Simulation summary

Compound  Space group  System  Method  Result
orthorhombic LaIrGa2  Cmcm  -  r2SCAN  mass density 9.338 g/cm^3; mean NN distance 2.696 Å; lattice parameter a 4.340 Å; lattice parameter b 18.10 Å; unit cell dimension c 4.260 Å; average first-shell bond length around the Ga site 2.530 Å
cubic Tm3PbGe  Pm-3m  -  PBEsol  mass density 8.376 g/cm^3; mean NN distance 2.914 Å; lattice parameter a 5.383 Å; mean distance between the germanium site and the 6 closest atoms 2.691 Å
rhombohedral Ge3Si4C3  R3m  -  r2SCAN  mass density 4.061 g/cm^3; mean NN distance 1.991 Å; lattice parameter a 3.432 Å; unit cell dimension c 44.06 Å; average first-shell bond length around the Ge site 2.176 Å
Ni2Pd2Au3In2  P-1  P-1 order with 43% unlike pairs  r2SCAN  mass density 13.39 g/cm^3; mean NN distance 2.680 Å; lattice parameter a 4.588 Å; lattice parameter b 7.549 Å; unit cell dimension c 9.048 Å